{"formula": "amorphous SiO2 with 4.1 OH per nm²", "case": "loss peak (mostly the bend of OH bonded to Si) in the infrared difference spectrum (after less before, reacting groups only, field normal to the surface, 20 cm-1 line width) of the step O-H* + SiMe3(OEt) → O-SiMe2(OEt)* + CH4, 1.5 nm² cell", "xc": "r2SCAN+rVV10", "remark": "such values missed their lab check in r2SCAN+rVV10; one small patch, and a learned potential made the glass; the product may have lower forms", "harmonic vibrational frequency [cm-1]": 1145}